First-principles data

formula & symmetry & system & functional & result \\
\hline
Hf3SnO8 & P2 & - & DFT-r2SCAN & net magnetic moment μ 0.0 μB/atom \\
Pb3Ga4O12 & P-1, No. 2 & - & r2SCAN+rVV10 & density 8.38 g/cm^3; energy relative to competing phases 94 meV atom⁻¹; E_coh 4.45 eV atom⁻¹ \\
Rb2NaGaF6 & Fm-3m, No. 225 & - & DFT-r2SCAN & fraction of the positive contribution to thermal expansion canceled by modes with negative Grüneisen parameters at 300 K (r2SCAN) 0.00 % \\
La2Mn2O3Se2 & I4/mmm & - & r2SCAN with spin-orbit coupling in second variation & r2SCAN m_orb at the site with the largest local moment 0.000 μB \\
LiLa2ReO6 & P21/c, No. 14 & - & DFT-r2SCAN & largest atom-resolved magnetic moment 0.85 μB; μ_0M_s 0.00 T; energy of the lowest non-ferromagnetic order relative to the ferromagnetic state -3 meV per magnetic atom \\
PtSi3P2 & P1, No. 1 & - & derived from G0W0@HSE06 & G0W0 correction to the HSE06 band gap 0.17 eV \\
Ba2AgScO4 & P4/mmm, No. 123 & - & AFQMC on cohesion (with the RPA's size correction) & E_coh (AFQMC) 5.372 eV atom⁻¹; proportion of the cohesion energy arising from correlation effects 38 % \\
Zr2S3 & C2/m, No. 12 & (001)-oriented surface & DFT-PBEsol & surface formation energy 0.7 J/m2 \\
V6Mo5Ir & Immm, No. 71 & - & DFT-r2SCAN & net magnetic moment μ 0.0 μB/atom \\
double perovskite Ba2InSbO6 & - & - & r2SCANh & computed electronic band gap 2.6 eV \\
Sc2Ni3Ga5 & Cmc21, No. 36 & - & DFT-r2SCAN & E_form -0.6 eV atom⁻¹ \\
HfTi2N2 & Immm, No. 71 & - & DFT-r2SCAN & average volume per atom 12 Å3/atom \\
ZnAlON & Pmn21, No. 31 & (120)-oriented surface & DFT-r2SCAN & surface formation energy 1.9 J/m2 \\
Sc5Si2Te2 & Cmce, No. 64 & - & DFT-r2SCAN & bulk modulus 76 GPa \\
MgZnFe4O8 & R3m, No. 160 & - & r2SCAN+U & average volume per atom 11 Å3/atom \\
Sr2SiS4 & P21/m & - & derived from r2SCAN and from AFQMC on cohesion (with the RPA's size correction) & volumetric cohesive energy from auxiliary-field quantum Monte Carlo 0.192 eV/Å³ \\
Cu3Si & P63/mmc & (10-10) surface & DFT-r2SCAN & E_vac − E_F 4.6 eV \\
K2NaInSb2 & Cmce & - & r2SCAN+rVV10, at 300 K with vibrations & vibrationally corrected r²SCAN volume at 300 K 34.01 Å3/atom \\
BaAl2H8 & P4/mnc, No. 128 & - & DFT-r2SCAN & average volume per atom 12 Å3/atom \\
Fe5Ni2 & R-3m, No. 166 & double counting: fixed, kelvin: 600 & r2SCAN+DMFT at 600 K with a fixed double counting & magnetic-ion contribution to the states at the poorer edge of the DMFT gap (0 if there is no gap or a wide band sets it) 0.00 % \\
TlBiP2S6 & P21, No. 4 & - & r2SCAN+rVV10 & net magnetic moment μ 0.0 μB/atom \\
Sr2RhNbO6 & R-3, No. 148 & - & DFT-HSE06 & computed electronic band gap 2.9 eV \\
KNa3Mg4F12 & Pm & - & DFT-r2SCAN & average volume per atom 12 Å3/atom \\
Rh8Pd & I4/mmm, No. 139 & (411)-oriented surface & DFT-r2SCAN & E_vac − E_F 4.9 eV \\
MgGeN2 & I-42d, No. 122 & - & diffusion Monte Carlo on cohesion (with LDA's fixed nodes) & DMC cohesive energy 4.49 eV atom⁻¹ \\
Hf2ZrB6 & P6/mmm & (11-26) surface & DFT-r2SCAN & E_vac − E_F 3.9 eV \\
Cu3Se2 & P-421m, No. 113 & reaction: anode_Li & the RPA on a reaction (on r2SCAN's orbitals) & mean discharge potential against lithium with a lower cut-off of 0.05 V from the random-phase approximation (RPA) 1.19 V \\
YCoSn & Pnma, No. 62 & (201)-oriented surface & DFT-r2SCAN & surface formation energy 1.3 J/m2 \\
Mg2GeO4 & P-3m1 & - & AFQMC on cohesion (against r2SCAN) & AFQMC correction to the cohesive energy 0.00 eV atom⁻¹ \\
CdPuO4 & Cmmm, No. 65 & - & DFT-r2SCAN & E_form -2.2 eV atom⁻¹ \\
NbPt6Ga & Fm-3m & - & DFT-r2SCAN & average volume per atom 15 Å3/atom \\
YSc(BO3)2 & R-3, No. 148 & - & DFT-r2SCAN & net magnetic moment μ 0.0 μB/atom \\